DFT results

Crystal & Symmetry & Method & Result \\
\hline
Cu$_{4}$MnS$_{5}$ & I$\bar{4}$ & HSE & calculated VBM–CBM gap 0.00 eV \\
Ca$_{2}$CrO$_{4}$(IO$_{3}$)$_{2}$·H$_{2}$O & P2$_{1}$/c & r²SCAN & m$_{h}$* along a 15 m_0; hole eff. mass (b direction) 28 m_0 \\
F$_{4}$GeMg & C2 & r2SCAN + spin-orbit coupling & spin splitting ΔE$_{VB}$ 0.00 meV; CB spin splitting 0.00 meV \\
Al$_{8}$Hf$_{3}$Nb & R3m & r²SCAN & average QTAIM charge of Hf 0.92 e; average QTAIM charge of Nb 0.15 e; average QTAIM charge of Al -0.37 e \\
La10Sn4N3 & I4/mmm & r²SCAN & lightness in the CIE L*a*b* color space 72; CIE a* 0.00; yellowness (b*) 3; C* 3 \\
Cu$_{2}$FeSc$_{8}$ & C2/m & r²SCAN & net magnetization 0.00 μB/atom \\
KNi$_{2}$Se$_{3}$ & R$\bar{3}$m & r2SCAN shifted to the HSE06 gap & long-wavelength refractive index 3.37; high-frequency relative permittivity 11.3; 589 nm refractive index 3.88; long-wavelength birefringence 1.109; birefringence value (Δn) at λ = 589 nm 1.628; E$_{onset}$ (direct absorption, α = 1/μm) 1.07 eV \\
La$_{6}$S$_{5}$ & C2/m & r2SCAN+rVV10 & free-carrier plasma frequency 2.88 eV; root mean square (RMS) electron velocity on the Fermi surface 3.94 ×10⁵ m/s; λ × ρ$_{0}$ 24.8 ×10⁻¹⁶ Ω m²; plasma frequency along the direction where it is lowest 2.33 eV; maximum plasma energy ħω_p 3.27 eV; ρλ product along the best axis 20.3 ×10⁻¹⁶ Ω m² \\